First-principles data

Zn on a-SiO2 | r2SCAN with HSE06 band edges (remark: a learned potential made the glass; doubtful) | hole barrier height 5.127 eV
crystalline Al on a-ZrO2 | r2SCAN with HSE06 band edges (remark: a learned potential made the glass; doubtful) | hole barrier height 4.16 eV
crystalline W on a-HfO2, interfacial oxygen 2 nm⁻² | r2SCAN with HSE06 band edges (remark: a learned potential made the glass; doubtful) | hole barrier height 3.904 eV
Ti3Al on a-Al2O3 | r2SCAN with HSE06 band edges (remark: a learned potential made the glass; doubtful) | hole barrier height 4.60 eV
crystalline CdTi on amorphous Al2O3 | r2SCAN with HSE06 band edges (remark: a learned potential made the glass; doubtful) | hole barrier height 4.746 eV
largely disordered PtTl on a-Al2O3, interfacial oxygen 2 nm⁻² | r2SCAN with HSE06 band edges (remark: a learned potential made the glass; doubtful) | hole barrier height 3.285 eV
a-Nb0.7Mg0.3O2.05 in contact with 4H-SiC | r2SCAN with hybrid band edges (remark: a learned potential made the glass) | valence-edge offset (barrier for holes) 2.591 eV
largely disordered ScZn on a-HfO2, interfacial oxygen 4.5 nm⁻² | r2SCAN with HSE06 band edges (remark: a learned potential made the glass; doubtful) | hole barrier height 4.521 eV
a-B0.6Si0.4O1.46N0.16 in contact with 4H-SiC | r2SCAN with hybrid band edges (remark: a learned potential made the glass) | valence-edge offset (barrier for holes) 2.552 eV
amorphous Nb0.9Si0.1O2.45 on 4H-SiC | r2SCAN with hybrid band edges (remark: a learned potential made the glass) | valence-edge offset (barrier for holes) 2.51 eV
a-LaTaO4 in contact with GaN | r2SCAN with hybrid band edges (remark: a learned potential made the glass) | valence-edge offset (barrier for holes) 0.96 eV
crystalline RuTi on a-ZrO2, interfacial oxygen 2 nm⁻² | r2SCAN with HSE06 band edges (remark: a learned potential made the glass; doubtful) | hole barrier height 4.058 eV
a-Y0.7Ta0.3O1.8 in contact with 4H-SiC | r2SCAN with hybrid band edges (remark: a learned potential made the glass) | valence-edge offset (barrier for holes) 2.454 eV
largely disordered LaZr on a-ZrO2 | r2SCAN with HSE06 band edges (remark: a learned potential made the glass; doubtful) | hole barrier height 4.409 eV
a-Si0.9Sc0.1O1.95 in contact with 4H-SiC | r2SCAN with hybrid band edges (remark: a learned potential made the glass) | valence-edge offset (barrier for holes) 3.017 eV
largely disordered AlCa on a-HfO2, interfacial oxygen 7 nm⁻² | r2SCAN with HSE06 band edges (remark: a learned potential made the glass; doubtful) | hole barrier height 4.626 eV
a-Sr0.9Al0.1O1.05 in contact with GaN | r2SCAN with hybrid band edges (remark: a learned potential made the glass) | valence-edge offset (barrier for holes) 0.041 eV
cubic V3Sb(100) contact to cubic PbS(100) | r2SCAN+rVV10 with HSE06 band edges (remark: this method failed a lab check: a barrier's change between two metals on one substrate) | hole barrier height 0.34 eV
a-Si0.8In0.2O1.9 in contact with GaN | r2SCAN with hybrid band edges (remark: a learned potential made the glass) | valence-edge offset (barrier for holes) 2.263 eV
crystalline Nb3HfN4 on a-HfO2, interfacial oxygen 7 nm⁻² | r2SCAN with HSE06 band edges (remark: a learned potential made the glass; doubtful) | hole barrier height 2.652 eV
crystalline Mo3HfN4 on a-Al2O3, interfacial oxygen 4.5 nm⁻² | r2SCAN with HSE06 band edges (remark: a learned potential made the glass; doubtful) | hole barrier height 3.036 eV
LaNi on a-Al2O3 | r2SCAN with HSE06 band edges (remark: a learned potential made the glass; doubtful) | hole barrier height 5.017 eV
amorphous NdTaO4 on GaN | r2SCAN with hybrid band edges (remark: a learned potential made the glass; 4f levels left out) | valence-edge offset (barrier for holes) 0.888 eV
a-Mg0.5Ta0.5O1.07N0.46 in contact with GaN | r2SCAN with hybrid band edges (remark: a learned potential made the glass) | valence-edge offset (barrier for holes) 0.168 eV